Computed values

compound; case; theory; remark; C_Q(¹⁷O) [MHz]; EFG asymmetry parameter η
amorphous InGaZnO4 of low density (5.53 g/cm³); "O atom (bonded to 1 In, 2 Ga and 1 Zn; 3.96 Å from the defect) at interstitial H (charge -1; as a hydroxyl; nearest metals Ga at 2.4 Å, Zn at 2.5 Å, Zn at 2.5 Å, Zn at 2.9 Å and Ga at 3.1 Å)"; r²SCAN; "such values missed their lab check; a learned potential made the glass; it may ionize in a larger cell; metals trap two of the electrons, and in HSE06 such forms are almost never as stable as charge +1; includes a lasting rearrangement of the glass"; 2.53; 0.66